Calculated properties

LDA on r2SCAN+rVV10 geometries run on a shorted capacitor of polar (Pca21) ZrO2 (001) between Al(110) electrodes, 8 cation planes thick, fcc Al strained to fit the film, abrupt single-domain model, polarization counted from cubic fluorite, polarized from bottom to top, with one O moved from the film's outermost layer into the electrode at the top interface, one per 80 Å², neutral cell (remark: the same calculation in r2SCAN+rVV10 missed its lab check; the electrode is strained by up to 6.5%; an electrode reconstructed) finished: total-energy change for uptake of that oxygen atom by the electrode = 0.22 eV
LDA on r2SCAN+rVV10 geometries run on Pca2_1 HfO2(001) ferroelectric capacitor with RhAl(110) top and bottom electrodes in short circuit, 8 cation planes thick, CsCl-type RhAl strained to fit the film, abrupt single-domain model, polarization counted from cubic fluorite, polarized from bottom to top, with one O moved from the film's outermost layer into the electrode at the top interface, one per 79 Å², neutral cell (remark: the same calculation in r2SCAN+rVV10 missed its lab check; an electrode reconstructed) finished: total-energy change for uptake of that oxygen atom by the electrode = 2.69 eV
PBEsol with a finer k-mesh on r2SCAN+rVV10 geometries run on short-circuited W(110)/Pca2_1-ZrO2(001)/W(110) heterostructure, 8 cation planes thick, bcc W strained to fit the film, abrupt single-domain model, polarization counted from cubic fluorite, polarized from bottom to top, with one O moved from the film's outermost layer into the electrode at the bottom interface, one per 80 Å², neutral cell (remark: the same calculation in r2SCAN+rVV10 missed its lab check) finished: total-energy change for uptake of that oxygen atom by the electrode = 2.57 eV
PBEsol with a finer k-mesh on r2SCAN+rVV10 geometries run on a shorted capacitor of polar (Pca21) Hf0.5Zr0.5O2 (001) between V(110) electrodes, 8 cation planes thick, ordered alloy, bcc V strained to fit the film, abrupt single-domain model, polarization counted from cubic fluorite, polarized from bottom to top, with one O moved from the film's outermost layer into the electrode at the top interface, one per 79 Å², neutral cell (remark: the same calculation in r2SCAN+rVV10 missed its lab check) finished: total-energy change for uptake of that oxygen atom by the electrode = 0.26 eV